Computed values

At the optB88-vdW level, neutral B(i) in PtY8Se3S4 [R-3m, #166] (calculated in a cell of 32 atoms) shows an average DOS within approximately ±0.4 eV of the Fermi level of 0.450 states/eV per atom.

At the LDA level, Zn(Fe) in Nb2V3Fe intermetallic [R-3m, #166] (1 out of 4) shows an average DOS within approximately ±0.4 eV of the Fermi level of 1.050 states/eV per atom.

At the HSE level, Ti substituting for Mn in YMnCrSi2 [I-4m2] (1 in 5) shows an average DOS within approximately ±0.4 eV of the Fermi level of 0.246 states/eV per atom, an electron spin polarization in an energy window around E_F of -25.45 %, a total magnetization of the cell of 1.132 μ_B and a largest on-site spin moment of 4.043 μ_B.

At the SOGGA level, ScGaAl intermetallic [P-6m2, #187] shows an average DOS within approximately ±0.4 eV of the Fermi level of 0.359 states/eV per atom.

At the GGA-PBEsol level, Ga(Zn) in Ba3Mg2Zn intermetallic [P4/mmm, #123] (1 out of 4) shows an average DOS within approximately ±0.4 eV of the Fermi level of 0.883 states/eV per atom.

At the r²SCAN level, Rh substituting for Ti (3-fold site) in Ti8C5 [R-3m] (1 in 16) shows an average DOS within approximately ±0.4 eV of the Fermi level of 0.505 states/eV per atom.

At the r2SCAN+SOC level, Pb(Al) (site 1 of 3) in Sr2MgAu3Al4 intermetallic [C222, #21] (1 out of 12) shows an average DOS within approximately ±0.4 eV of the Fermi level of 0.443 states/eV per atom.

At the GGA-PBEsol level, Na(Ni) in L12 FeNi3 (1 out of 24) shows an average DOS within approximately ±0.4 eV of the Fermi level of 0.855 states/eV per atom, an electron spin polarization in an energy window around E_F of -58.97 %, a total magnetization of the cell of 37.52 μ_B and a largest on-site spin moment of 2.907 μ_B.